Simulation summary

SOGGA predicts that an atomically thin sheet of ZnPbSeTe [P3m1] (3L) (remark: doubtful) has an E_vac − E_VBM of 5.00 eV.
r2SCAN+SOC predicts that Zn substituting for Ga in VGa2Al8 [P-1] (1 in 6) has an electronic DOS in a window of about ±0.4 eV centered on the Fermi energy of 0.396 states/eV per atom.
HSE06 predicts that HfBaAs₂ [R3̄m] (remark: doubtful: it includes the strain energy of another functional's geometry) has a formation energy from the elements of -1.24 eV atom⁻¹.
SCAN+rVV10 gives TiSnZr₂Te₈ [C2/m] a calculated energy band gap of 0.00 eV.
r²SCAN predicts that a neutral vacancy on the Ba sublattice (V(Ba)) in InZnBa [C2/m] (cell size N_atoms = 24) has an electronic DOS in a window of about ±0.4 eV centered on the Fermi energy of 0.632 states/eV per atom.
TM predicts that Au on a lattice site (Au(Sb)) in rhombohedral elemental antimony [R3̄m] (x_Au = 1.85%) has an electronic DOS in a window of about ±0.4 eV centered on the Fermi energy of 0.264 states/eV per atom.
PET-OMat-S (machine-learned potential) predicts that GaZn₈Ca₂Sr [R3̄m] has a C44 of 26.63 GPa, a Γ-point frequency of the computational cell's topmost phonon branch of 194.3 cm⁻¹, a formation energy referenced to the R3̄m phases of SrCa₂Zn₉ and SrCa₂Ga₉ of -1.190 meV atom⁻¹, a Hill-averaged Poisson ratio of 0.300, a polycrystalline P-wave velocity of 3.786 km s⁻¹ and a transverse sound velocity v_t of the polycrystalline aggregate of 2.025 km s⁻¹.
r2SCAN+rVV10 predicts that hexagonal WSi2 [P6222] has a calculated energy gap between occupied and unoccupied states of 0.148 eV.
PET-OMAD-S (machine-learned potential) gives Mo replacing W (Mo(W)) in WZr₃N₆ [Cmc2₁] (substituted fraction x = 1/4) a substitution energy of 0.29 eV.
GGA-PBEsol gives Fe2Ni5 [C2/c] a formation energy from the elements of -0.03 eV atom⁻¹.
HSE06 predicts that the (110) facet of linzhiite (iron disilicide) (11.4 Å thick film) (remark: doubtful: it includes the strain energy of another functional's geometry) has a γ_surf of 2.03 J/m2.
HSE06 predicts that IrCo5 [P-62m] (remark: doubtful: it includes the strain energy of another functional's geometry) has a formation energy from the elements of 0.05 eV atom⁻¹.